Zr2Sc2PbO6 in I4/mmm, #139; r2SCAN; ΔEf: -3.2 eV per atom
lutetium oxybromide in P4/nmm, #129; r2SCAN; ΔEf: -3.1 eV per atom
AlLa2Si in Amm2, #38; PBEsol; ΔEf: -0.6 eV per atom
Si2N2ICl in Pc; r²SCAN+rVV10; ΔEf: -1.2 eV per atom
Sn2SbAs in R-3m; r²SCAN+rVV10; ΔEf: 0.0 eV per atom
Cd4Pd2MgCa3 in P4/mbm, #127; PBEsol; ΔEf: -0.5 eV per atom
tin tungstate in C2/c, #15; HSE06; ΔEf: -1.8 eV per atom [measured: SnWO4 (phase not stated): formation enthalpy -1163 kJ/mol (298 K)]
Mo2TiC2 in P-3m1, #164; PBEsol; ΔEf: -0.5 eV per atom
TlBaLaBr6 in P-6; r²SCAN+rVV10; ΔEf: -2.1 eV per atom
AlBa2SbO6 in Fm-3m, #225; HSE06; ΔEf: -2.5 eV per atom
niobium monocarbide in P63/mmc, #194; r2SCAN; ΔEf: -0.6 eV per atom [measured: NbC (NaCl type, Fm-3m): formation enthalpy -139.8 kJ/mol]
TiAu2Zn in P4/mmm; r2SCAN; ΔEf: -0.4 eV per atom
gold(I) chloride in Cmme, #67; r2SCAN; ΔEf: -0.3 eV per atom [measured: AuCl (I41/amd): formation enthalpy -35.2 kJ/mol, or -0.182 eV/atom (298 K)]
Sn2InLa in P4/mmm, #123; r2SCAN; ΔEf: -0.6 eV per atom
ScRh2Sb in Fm-3m; r2SCAN; ΔEf: -0.8 eV per atom
Rh5NiTiHf in P4/mmm, #123; PBEsol; ΔEf: -0.7 eV per atom
CaPdC3 in P6/mmm; r2SCAN; ΔEf: -0.3 eV per atom
Ba2GeSb4S10 in P42/mbc, #135; r²SCAN+rVV10; ΔEf: -0.9 eV per atom
NbRbS3 in Cmc21, #36; r²SCAN+rVV10; ΔEf: -1.3 eV per atom
BaTl4I6 in P4/mmm, #123; r²SCAN+rVV10; ΔEf: -1.1 eV per atom
monocalcium aluminate in P21/c, #14; r2SCAN; ΔEf: -3.3 eV per atom [measured: formation enthalpy -2326.3 kJ/mol, or -3.4444 eV/atom (298.15 K)]
Bi2Pd2Li3 in R3m, #160; PBEsol; ΔEf: -0.5 eV per atom
GeNCl in Pca21, #29; r²SCAN+D4; ΔEf: -0.6 eV per atom
ScHBrCl in Cmc21; HSE06+D3; ΔEf: -1.7 eV per atom